Computed values

Calculations on Pb on Ga's site in wurtzite GaN (P63mc) (charge 0, spin 1/2, about C3v symmetry, nucleus: Ga with 4 N at 1.95 to 1.96 Å, 2.92 Å from the atom with the most spin) with DD-PBE0 on HSE06 geometries (remark: the isotropic part lacks core polarization) yield an isotropic hf interaction constant a of ⁶⁹Ga of -6.67 MHz and a Ga-69 dipolar hyperfine constant A_dip (A∥ = A_iso + 2A_dip) of 0.48 MHz.
With DD-PBE0 on HSE06 geometries, we obtain for a pair made of carbon on the oxygen site and iron on the gallium site in monoclinic gallium(III) oxide (charge +3, spin 2, on the Ga site with 6 O at a mean 2.00 Å and the O site with 3 Ga at a mean 1.87 Å, about Cs symmetry, nucleus: Ga with 4 O at 1.79 to 1.92 Å, 2.8 Å from the atom with the most spin, mean of 2 alike) (remark: the isotropic part lacks core polarization) an isotropic hf interaction constant a of ⁶⁹Ga of 1.32 MHz and a Ga-69 dipolar hyperfine constant A_dip (A∥ = A_iso + 2A_dip) of 0.73 MHz.
Calculations on a pair made of sulfur on the arsenic site and the gallium vacancy in zincblende gallium arsenide (charge -1, spin 1/2, about Cs symmetry, nucleus: Ga with 4 As at 2.43 to 2.48 Å, 2.43 Å from the atom with the most spin, mean of 2 alike) with DD-PBE0 on HSE06 geometries (remark: rough, as it's sensitive to the k-mesh; the isotropic part lacks core polarization) yield an isotropic hf interaction constant a of ⁶⁹Ga of -20.4 MHz and a Ga-69 dipolar hyperfine constant A_dip (A∥ = A_iso + 2A_dip) of 2.09 MHz.